Simulation summary

diamond-cubic Ge [Fd-3m], Cu on Ge's site
functional: r2SCAN with HSE06 band edges
remark: an unsure finite-size correction; spin-orbit coupling matters here, and is left out; less sure for a partly filled d or f shell; a charge may not be stable; this method missed its lab check
trap level Et − Ev (−3/−2): 0.75 eV
trap depth Ec − Et (−3/−2): 0.01 eV

an isolated pair of neutral Zn and Cs atoms, lowest electronic state found, head-on collision, by centre-of-mass energy
functional: scalar-relativistic MP2
remark: not checked against measurements
apsis of the collision at 1000 eV: 0.651 Å
apsis of the collision at 3000 eV: 0.4628 Å

R3m-phase InGaZnO4 doped on the In site at Al/(Al + In) = 25 at.% (3.1×10²¹ Al atoms/cm³), crystal with Ga and Zn in separate layers, periodic array of neutral dopants, at the undoped r2SCAN lattice, no spin-orbit coupling
functional: HSE06 on r2SCAN geometries
remark: not checked against measurements
VBM shift upon doping, with host-core alignment: 0.070 eV
retained spectral weight at the valence band maximum (VBM): 96 %
Al share of the VB edge: 0.0 %
CBM shift upon doping, with host-core alignment: 0.083 eV
band-unfolding weight of the CBM state: 99 %
fraction of the conduction band edge state on aluminum: 2.9 %

a-Ga2O3, H atom (neighbours Ga at 1.62 Å (which has 4 O), Ga at 1.96 Å (4 O); nearest O at 2.41 and 2.41 Å) at interstitial H (charge -1; as H on metal; nearest metals Ga at 1.6 Å, Ga at 2.0 Å, Ga at 2.7 Å, Ga at 2.8 Å and Ga at 3.2 Å)
functional: HSE06 on r2SCAN geometries
remark: such values missed their lab check, which had only other elements; a learned potential made the glass; usually not the lowest form at this charge
²H quadrupolar coupling constant (C_Q): 0.052 MHz
EFG asymmetry parameter η: 0.60

Al(CH3)Cl2_ads on ruthenium (0001)
functional: detailed balance with unit sticking on RPBE//rev-vdW-DF2
remark: the same calculation in rev-vdW-DF2 missed its lab check on binding energies; a bond is so stretched that an adsorbate may be little more than its pieces; some starts fell apart, so it may be short-lived
log10 of the thermal desorption rate constant k_des in s⁻¹ at 200 °C: 6.8
log10 of the thermal desorption rate constant k_des in s⁻¹ at 300 °C: 8.5
log10 of the thermal desorption rate constant k_des in s⁻¹ at 400 °C: 9.6

pristine Mo(110), surface Mo atom (bonded to 10 Mo, and to C and O of the adsorbate; 0.1 Å above the adsorbate-free surface's top heavy atom) beside intact adsorbed acetic acid, coverage 0.89 per nm²
functional: r2SCAN+rVV10
Mo-Mo bond length (min): 2.68 Å
length of the longest molybdenum–molybdenum bond: 3.23 Å
Mo–C bond length to the adsorbate: 2.16 Å
Mo–O bond length to the adsorbate: 2.33 Å

amorphous In-Ga-Zn oxide (In:Ga:Zn = 5:1:6), Zn atom (neighbours O at 1.88, 1.93 and 1.95 Å; nearest metal In at 2.73 Å; 1.98 Å from the defect) at an O vacancy (charge +1; the missing O was bonded to 1 In and 3 Zn; nearest metals In at 1.6 Å, Zn at 2.0 Å, Zn at 2.2 Å, Zn at 2.6 Å and Zn at 3.0 Å)
functional: r2SCAN
remark: a learned potential made the glass; this form is never the stable one in HSE06
s-orbital spin population in the atom's PAW sphere: 0.012 electrons
spin-up minus spin-down p occupancy of the atom's PAW sphere: 0.028 electrons
net spin of d character in the atom's projector augmented-wave sphere: 0.022 electrons

TiO2:Ge (rutile, 7 Ge_Ti in 8 f.u.), one quasi-random cell, stress-free, space group Immm
functional: PBEsol
remark: not checked against measurements
ω_min of the optical phonons at Γ (24-atom cell, nonanalytic term excluded): 93 cm^-1
highest optic-mode wavenumber at the Brillouin-zone centre (cell of 24 atoms, LO–TO splitting omitted): 827 cm^-1

lutetium and niobium co-doped HfO2, monoclinic P21/c polymorph, 6.25% and 6.25% of cation sites respectively, stress-free, one quasi-random Hf28Lu2Nb2O64 cell
functional: HSE06 on r2SCAN+rVV10 geometries
remark: not checked against measurements
top of the occupied states relative to that of the polar Pca2_1 phase, anion-aligned: 0.03 eV
ΔEC relative to the polar Pca21 phase (aligned at the anions): -0.08 eV

one arsenic atom incorporated on the nickel sublattice of NiAl at 4.3 Å below the aluminum-terminated (100) face
functional: r2SCAN+rVV10 on rescaled rev-vdW-DF2 geometries
remark: the same calculation in rev-vdW-DF2 missed its lab check on pure metals; the clean slab may be magnetic
substitution energy ΔE_sub (As source: AsH3 gas minus 3/2 H2, Ni sink: bulk ferromagnetic Ni): 2.35 eV

amorphous SiO2 with 4.1 OH per nm², TiBr4 adsorbed, 1.45 nm² cell
functional: transition-state theory on ωB97M-V//r2SCAN+rVV10
remark: not checked against measurements; one patch of a glass that a learned potential made; the reference surface relaxed to a lower form; the slab has a lower form
activation energy for molecular desorption from the Arrhenius equation at 250 °C: 0.66 eV
lg(k_des/s⁻¹), molecular desorption, T = 150 °C: 9.6
lg(k_des/s⁻¹), molecular desorption, T = 250 °C: 11.1
lg(k_des/s⁻¹), molecular desorption, T = 350 °C: 12.1
lg(k_des/s⁻¹), molecular desorption, T = 450 °C: 12.8

CoO(CH2CHCH2)* → CoO* + CH2CHCH2* on Co(0001)
functional: rev-vdW-DF2
Co–C distance in the transition state, breaking bond: 2.92 Å
abs(ν_imag) at the TS, rigid slab: 158 cm^-1
net QTAIM charge on the adsorbate in the transition state: -1.17 e
ZPE correction to Ea,fwd: -0.08 eV

the gas-phase dissociative electron attachment e⁻ + MoCpF → MoF + Cp⁻
functional: CCSD(T)//ωB97X-D3(BJ)
remark: not checked against measurements; some of this molecule's thresholds have a large triples correction
reaction threshold energy from thermochemistry at 0 K: 2.36 eV

one Pt atom on free-standing graphene with a divacancy
functional: r2SCAN+rVV10
remark: not checked against measurements; leaving the opening costs more
energy barrier for passing through the monolayer from the landing site: 0.14 eV

reaction between adsorbed PtCl2(CO)2 and one hydrogen adatom yielding surface-bound PtCl(CO)2 and HCl on the Si-terminated (011) face of PtSi (axes chosen so that b < a < c)
functional: harmonic transition-state theory on r2SCAN+rVV10//rev-vdW-DF2
remark: the same calculation in rev-vdW-DF2 missed its lab check on barriers; a bond is so stretched that an adsorbate may be little more than its pieces; further bonds break past the saddle
log10 of the site-normalized backward rate constant in s⁻¹ at unit coverages, 300 °C: 11.2

Pca2_1 HfO2:(Gd,Ti) with 12.5% Gd and 6.25% Ti on the cation sublattice and 3.12% charge-compensating V_O on the O sublattice, stress-free, one quasi-random Hf26Gd4Ti2O62 cell, single domain, axis 1 the long one and 3 along the polarization as counted from fluorite
functional: HSE06
remark: not checked against measurements; the polar phase is strongly distorted
piezoelectric coefficient e33: -0.64 C/m²
piezoelectric coefficient e31: -0.86 C/m²
piezoelectric coefficient e32: -0.57 C/m²
piezoelectric coefficient e15: 0.01 C/m²
piezoelectric coefficient e24: 0.58 C/m²